| compound | system | method | remark | σ_ion (total, electron impact, 10 eV) [Å²] | σ_ion (total, electron impact, 12 eV) [Å²] | σ_ion (total, electron impact, 15 eV) [Å²] | σ_ion (total, electron impact, 20 eV) [Å²] | σ_ion (total, electron impact, 30 eV) [Å²] | σ_ion (total, electron impact, 50 eV) [Å²] |
|---|---|---|---|---|---|---|---|---|---|
| gaseous pyrazole | - | binary-encounter-Bethe (BEB) theory on Hartree-Fock orbitals with an ωB97M-V threshold | not checked against measurements | 0.0833 | 0.633 | 1.53 | 3.31 | 6.27 | 9.01 |
| gaseous SnMe2(CF3) | name: dimethyl(trifluoromethyl)tin | binary-encounter-Bethe (BEB) theory on Hartree-Fock orbitals with an ωB97M-V threshold | not checked against measurements | 0.293 | 0.680 | 1.57 | 3.96 | 8.20 | 12.1 |
| gaseous 1,3-C4F6 | name: hexafluoro-1,3-butadiene | binary-encounter-Bethe (BEB) theory on Hartree-Fock orbitals with an ωB97M-V threshold | not checked against measurements; its ionization threshold is unsure | 0.00926 | 0.212 | 0.671 | 1.47 | 4.49 | 8.43 |
| gaseous SiCl2(NHMe2) | name: dichloro(dimethylamine)silicon | binary-encounter-Bethe (BEB) theory on Hartree-Fock orbitals with an ωB97M-V threshold | not checked against measurements | 0.479 | 1.10 | 3.01 | 6.80 | 12.2 | 16.6 |
| gaseous Ti(NHMe)4 | name: tetrakis(methylamido)titanium | binary-encounter-Bethe (BEB) theory on Hartree-Fock orbitals with an ωB97M-V threshold | not checked against measurements; Hartree-Fock's electronic state may differ from DFT's | 0.792 | 1.97 | 4.10 | 9.28 | 16.9 | 23.4 |
| gaseous RhMe(CO)2 | name: dicarbonyl(methyl)rhodium | binary-encounter-Bethe (BEB) theory on Hartree-Fock orbitals with an ωB97M-V threshold | not checked against measurements; Hartree-Fock's electronic state may differ from DFT's | 0.241 | 0.789 | 2.03 | 4.45 | 8.63 | 12.4 |
| gaseous GeEtCl2 | name: dichloro(ethyl)germanium | binary-encounter-Bethe (BEB) theory on Hartree-Fock orbitals with an ωB97M-V threshold | not checked against measurements | 0.172 | 0.433 | 1.90 | 5.40 | 10.2 | 14.1 |
| gaseous Zn(SH)2 | name: bis(sulfanyl)zinc | binary-encounter-Bethe (BEB) theory on Hartree-Fock orbitals with an ωB97M-V threshold | not checked against measurements | 0.0504 | 0.889 | 2.54 | 5.18 | 8.29 | 10.5 |
| gaseous Al(acac)3 | name: tris(acetylacetonato)aluminium | binary-encounter-Bethe (BEB) theory on Hartree-Fock orbitals with an ωB97M-V threshold | not checked against measurements | 1.09 | 2.35 | 5.15 | 13.6 | 27.6 | 40.5 |
| gaseous Mo(NtBu)2Me2 | name: bis(tert-butylimido)dimethylmolybdenum | binary-encounter-Bethe (BEB) theory on Hartree-Fock orbitals with an ωB97M-V threshold | not checked against measurements; Hartree-Fock's electronic state may differ from DFT's | 0.329 | 1.17 | 3.86 | 11.7 | 23.2 | 32.9 |
| gaseous SnMe3(dmae) | name: (2-dimethylaminoethoxo)trimethyltin | binary-encounter-Bethe (BEB) theory on Hartree-Fock orbitals with an ωB97M-V threshold | not checked against measurements | 0.278 | 1.03 | 2.97 | 8.73 | 17.4 | 24.8 |
| gaseous Pd(allyl)F | name: (allyl)fluoropalladium | binary-encounter-Bethe (BEB) theory on Hartree-Fock orbitals with an ωB97M-V threshold | not checked against measurements; Hartree-Fock's electronic state may differ from DFT's | 0.0888 | 0.333 | 1.28 | 3.66 | 7.58 | 11.3 |
| gaseous SnH2(NH2)2 | name: diamidodihydridotin | binary-encounter-Bethe (BEB) theory on Hartree-Fock orbitals with an ωB97M-V threshold | not checked against measurements | 0.119 | 0.439 | 1.61 | 3.81 | 6.90 | 9.28 |
| gaseous TeH(SH) | name: hydrido(sulfanyl)tellurium | binary-encounter-Bethe (BEB) theory on Hartree-Fock orbitals with an ωB97M-V threshold | not checked against measurements | 0.322 | 1.21 | 2.87 | 5.34 | 8.10 | 9.67 |
| gaseous Zr(OiPr)4 | name: tetraisopropoxozirconium | binary-encounter-Bethe (BEB) theory on Hartree-Fock orbitals with an ωB97M-V threshold | not checked against measurements; Hartree-Fock's electronic state may differ from DFT's | 0.216 | 0.984 | 3.80 | 12.3 | 25.8 | 37.9 |
| gaseous MoCl3(OtBu) | name: (tert-butoxo)trichloromolybdenum | binary-encounter-Bethe (BEB) theory on Hartree-Fock orbitals with an ωB97M-V threshold | not checked against measurements; Hartree-Fock's electronic state may differ from DFT's | 0.132 | 0.329 | 1.91 | 7.19 | 15.0 | 21.9 |
| gaseous SnH(OMe)2 | name: hydridodimethoxotin | binary-encounter-Bethe (BEB) theory on Hartree-Fock orbitals with an ωB97M-V threshold | not checked against measurements | 0.197 | 0.484 | 1.59 | 4.07 | 8.07 | 11.5 |
| gaseous InH3(NH3) | name: amminetrihydridoindium | binary-encounter-Bethe (BEB) theory on Hartree-Fock orbitals with an ωB97M-V threshold | not checked against measurements | 0.116 | 0.909 | 2.13 | 3.89 | 6.30 | 8.27 |
| gaseous ReOF | name: fluorooxorhenium | binary-encounter-Bethe (BEB) theory on Hartree-Fock orbitals with an ωB97M-V threshold | not checked against measurements; Hartree-Fock's electronic state may differ from DFT's | 0.0401 | 0.308 | 0.880 | 2.15 | 4.24 | 6.09 |
| gaseous RhMe(CO)3 | name: tricarbonyl(methyl)rhodium | binary-encounter-Bethe (BEB) theory on Hartree-Fock orbitals with an ωB97M-V threshold | not checked against measurements; Hartree-Fock's electronic state may differ from DFT's | 0.259 | 0.791 | 2.07 | 4.63 | 9.53 | 14.1 |
| gaseous RuBr4 | name: ruthenium tetrabromide | binary-encounter-Bethe (BEB) theory on Hartree-Fock orbitals with an ωB97M-V threshold | not checked against measurements; Hartree-Fock's electronic state may differ from DFT's | 0.212 | 0.966 | 3.64 | 8.62 | 14.6 | 19.0 |
| gaseous Te(SH)2 | name: bis(sulfanyl)tellurium | binary-encounter-Bethe (BEB) theory on Hartree-Fock orbitals with an ωB97M-V threshold | not checked against measurements | 0.345 | 1.49 | 3.63 | 6.92 | 10.7 | 13.0 |
| gaseous ReO2 | name: rhenium dioxide | binary-encounter-Bethe (BEB) theory on Hartree-Fock orbitals with an ωB97M-V threshold | not checked against measurements; Hartree-Fock's electronic state may differ from DFT's | 0.00316 | 0.153 | 0.583 | 1.94 | 4.08 | 6.01 |
| gaseous SiCl(NHMe) | name: chloro(methylamido)silicon | binary-encounter-Bethe (BEB) theory on Hartree-Fock orbitals with an ωB97M-V threshold | not checked against measurements | 0.138 | 0.673 | 2.00 | 4.56 | 8.13 | 10.9 |